Simulation summary

v2-sregTM predicts that SrIn2SnO6 (space group R3) (remark: doubtful) has a direction-averaged hole mass mh (harmonic mean) of 3.580 m_0.
r²SCAN gives the Zn-La-Co-Al compound ZnLaCoAl2 (space group P4/mmm, No. 123) an average DOS within approximately ±0.2 eV of the Fermi level of 0.290 states/eV per atom.
HSE06 gives AlGaCdSeS2Te (space group P1, No. 1) (remark: doubtful) a direction-averaged hole mass mh (harmonic mean) of 0.471 m_0.
r²SCAN+D3(BJ) predicts that Sn2PtS5Se (space group P3m1, No. 156) has a formation energy from the elements of -0.55 eV/atom.
PBEsol predicts that cesium rubidium palladium hydride (CsRbPdH2) (space group R3m, No. 160) has a direction-averaged hole mass mh (harmonic mean) of 3.295 m_0, a modulus of rigidity (Hill average) of 4.39 GPa, an E_VRH of 11.80 GPa, a single-crystal elastic constant C11 of 18.89 GPa and a single-crystal elastic constant C12 of 11.79 GPa.
r²SCAN+rVV10 predicts that HfZr2S3Se3 (space group P3m1) has a formation energy from the elements of -1.72 eV/atom.
r²SCAN predicts that Ba2H3I (space group P-3m1, No. 164) has a calculated energy band gap of 2.75 eV.
PET-MAD-S 1.6 (machine-learned potential) predicts that HfWSn (space group I4/mmm) has a single-crystal elastic constant C44 of 57.66 GPa and an isotropic Poisson ratio (VRH) of 0.396.
HISS predicts that PtAg3 (space group Pm-3m) (+2% uniaxial strain along [001], other dimensions held) has a lowest optical-branch frequency at the BZ center (negative for an imaginary mode) of 106.5 cm^-1.
PBEsol predicts that sodium lanthanum selenide (NaLaSe2) (space group P-3m1, No. 164) has a static relative permittivity of 16.1.
PBEsol+SOC predicts that the Ni-Rh-Co compound NiRhCo8 (space group P4/m, No. 83) (remark: doubtful: it includes the strain energy of another functional's geometry) has an alloy formation enthalpy from the I4/m parent compounds RhCo4 and NiCo4 of 3.136 meV/atom.
SevenNet-0 (machine-learned potential) predicts that TaMo2 (space group Cmcm) has a formation energy from the elements of -0.20 eV/atom.